r2SCAN+rVV10 gives the reaction In(CH3)3(g) → In(CH3)2* + CH3* (dissociative adsorption; In(CH3)2 goes to the As atom and CH3 to the Ga atom) at two bonded surface atoms (bare Ga and bare As) on clean (110) surface of GaAs (in-plane supercell area 1.35 nm²) an In-As bond length of the newly formed bond in the product of 2.64 Å and a C-Ga bond length of the newly formed bond in the product of 1.97 Å.